First-principles data

Sr2PdAu3 in Pmm2 by DFT (r2SCAN) → E_f -0.73 eV atom⁻¹
SrLa5Mg4 in P4/mmm by DFT (r2SCAN) → E_f -0.07 eV atom⁻¹